Simulation summary

[DFT-r2SCAN] W2Co3Al (Cmmm), -2.4% biaxial strain in the (001) plane: DOS near EF (about ±0.2 eV) = 0.775 states/eV per atom, E_strain = 22.04 meV atom⁻¹, average in-plane stress (tensile positive) = -11.52 GPa
[vdW-DF3-opt1] BaMgAsBr (P4/nmm): lowest Γ-point phonon frequency excluding acoustic modes (imaginary reported as negative) = 51.42 cm^-1